Simulation summary

With r2SCAN meta-GGA, we obtain for V3AlC in #221 an average volume per atom of 12.7 A^3/atom. With r2SCAN+U, we obtain for Rb2FeO3 in #12 a site magnetic moment (max.) of 3.01 Bohr magnetons, a magnetic polarization J of 0.00 T and an energy of the lowest non-ferromagnetic order relative to the ferromagnetic state of -83 meV per magnetic atom. With DFT (PBE), we obtain for Ru2TiSi in #225 a net magnetization of 0.00 μB per atom. Calculations on GdOF in #62 with DFT (PBE) yield a crystal density of 8.01 g/cm³, a decomposition energy (negative if stable) of 53 meV per atom and a cohesive energy of 6.40 eV/atom. Experiment gives GdOF (phase not stated) a density of 7.67 g/cm³.